DFT results

With r2SCAN+rVV10//rev-vdW-DF2, we obtain for the reaction Ru(tmm)(CO)3* → Ru(tmm)(CO)2* + CO* on Ru(0001) precovered with 7.5 H per nm² (1.59 nm² cell, tmm: trimethylenemethane) (remark: the same calculation in rev-vdW-DF2 missed its lab check on clean surfaces' barriers; an adsorbed state may be short-lived; no saddle, as the path falls straight to the products) an activation energy along the proposed path, from the adsorbed reactant of 0.04 eV.